The (001) surface of Ba3ZnON2 (space group P4/mmm) (ending in Ba over N, from the bulk band edges) was studied in hybrid DFT (HSE06) (remark: The ionisation energy lies outside the usual range, so it may be wrong), where its ionization potential equals 1.4 eV.
A V(La) center in tetragonal LaOF (space group P4/nmm, tetragonal) (in the growth that favours it most) was studied in r²SCAN with HSE06 band edges, where its formation energy with Fermi level in mid gap equals 0.87 eV.
A (01-12) slab of V3Mo3Sb2 (space group R32, rhombohedral) (Sb termination above VMo) was studied in DFT (r2SCAN), where its work function equals 4.4 eV.
Within r²SCAN+rVV10 with HSE06 band edges, a K(Ba) center in BaAg2SnSeS3 (space group P1, triclinic) (in the growth that favours it most) is found to have a formation energy with Fermi level at valence band top (charge 0) of 0.02 eV and a formation energy with Fermi level at valence band top (charge -1) of 0.06 eV.
The (10-10) surface of GdH3 (space group P-3c1) (ending in GdH3 over H) was studied in DFT (r2SCAN), where its surface energy equals 1.1 J/m².
Li on Sr's site in BaSrO2 (space group R-3m) (in the growth that favours it most) was studied in r²SCAN with HSE06 band edges, where its formation energy with Fermi level in mid gap equals 0.77 eV.
The (100) surface of NaCdSb (space group Pnma) (ending in Na over Cd, from the bulk band edges) was studied in r²SCAN+rVV10, where its ionization potential equals 3.1 eV.
A V(Zn) center in ordered Cd0.8Zn0.2S (space group R3m, rhombohedral) (in the growth that favours it most) was studied in r²SCAN with HSE06 band edges (remark: further charges may be stable), where its formation energy with Fermi level in mid gap equals 1.65 eV.